## TaTi3HfN5 (R3m, #160)
GGA-PBE results
mass density: 9.252 g/cm3
mean NN distance: 2.161 angstrom
lattice constant a: 3.078 angstrom
c-axis lattice parameter: 37.60 angstrom
average distance from the Ta site to its 6 nearest neighbors: 2.191 angstrom

## ScGaO3 (R32)
GGA-PBEsol results
mass density: 5.059 g/cm3
mean NN distance: 1.981 angstrom
lattice constant a: 5.158 angstrom
c-axis lattice parameter: 27.81 angstrom

## Zn6As3P (R-3m, #166)
GGA-PBEsol results
mass density: 5.560 g/cm3
mean NN distance: 2.464 angstrom
lattice constant a: 8.117 angstrom
c-axis lattice parameter: 10.18 angstrom
average distance from the Zn site to its 4 nearest neighbors: 2.506 angstrom

## Al3P2Sb (Imm2, #44)
GGA-PBE results
mass density: 3.106 g/cm3
mean NN distance: 2.431 angstrom
lattice constant a: 4.056 angstrom
lattice constant b: 12.17 angstrom
c-axis lattice parameter: 5.735 angstrom
average distance from the Al site to its 4 nearest neighbors: 2.489 angstrom

## WV3Si8 (Immm, #71)
GGA-PBE results
mass density: 5.945 g/cm3
mean NN distance: 2.556 angstrom
lattice constant a: 4.477 angstrom
lattice constant b: 7.825 angstrom
c-axis lattice parameter: 8.951 angstrom
average distance from the V site to its 10 nearest neighbors: 2.584 angstrom

## Zn3PbSe2Te2 (R3m, #160)
GGA-PBE results
mass density: 5.340 g/cm3
mean NN distance: 2.610 angstrom
lattice constant a: 4.198 angstrom
c-axis lattice parameter: 49.92 angstrom
average distance from the Zn site to its 6 nearest neighbors: 3.303 angstrom

## CdCuF4 (P4/mmm)
DFT-LDA results
remark: not the ground state
mass density: 6.285 g/cm3
mean NN distance: 2.176 angstrom
lattice constant a: 3.593 angstrom
c-axis lattice parameter: 5.157 angstrom
average distance from the Cu site to its 8 nearest neighbors: 2.158 angstrom

## Bi4Sn (I4/mmm)
GGA-PBE results
mass density: 10.14 g/cm3
mean NN distance: 3.364 angstrom
lattice constant a: 4.224 angstrom
c-axis lattice parameter: 17.53 angstrom
average distance from the Sn site to its 8 nearest neighbors: 3.413 angstrom